Simulation summary

We ran revTPSS on Al<sub>5</sub>P<sub>2</sub>AsBi<sub>2</sub> in I-4m2, #119 and found that its energy of formation is -0.2 eV/atom.
We ran HSE06 on MgB2O4 in C2/c (remark: doubtful: it includes the strain energy of another functional's geometry) and found that its energy of formation is -2.7 eV/atom.
We ran GGA-PBEsol on Cd<sub>3</sub>SnS<sub>3</sub>Se in R3m, #160 and found that its energy of formation is -0.5 eV/atom.
When YScCu in P4/nmm, #129 is calculated with MACE-MPA-0 (machine-learned potential), the energy of formation is -0.2 eV/atom.
We ran GGA-PBEsol on TiCu<sub>3</sub>S<sub>4</sub> in P-43m, #215 and found that its energy of formation is -0.7 eV/atom.
When InB<sub>3</sub>AsPSb<sub>2</sub> in P1, #1 is calculated with HSE06, the energy of formation is 0.2 eV/atom.
When TiRuAuSn in I-4m2, #119 is calculated with PET-OMAD-S (machine-learned potential), the energy of formation is -0.3 eV/atom.
We ran SevenNet-0 (machine-learned potential) on cubic perovskite CsCaCl<sub>3</sub> in Pm-3m, #221 and found that its energy of formation is -2.4 eV/atom.
When NaIn<sub>2</sub>I<sub>2</sub>Cl in C2/c, #15 is calculated with SCAN (remark: doubtful: it includes the strain energy of another functional's geometry), the energy of formation is -1.1 eV/atom.
When PbB<sub>2</sub>HfO<sub>6</sub> in R-3, #148 is calculated with r²SCAN, the energy of formation is -2.7 eV/atom.
We ran WC on Y3AlAs4 in R3m and found that its energy of formation is -0.8 eV/atom.
When Mg3ZnS2Te2 in R3m is calculated with r²SCAN, the energy of formation is -1.2 eV/atom.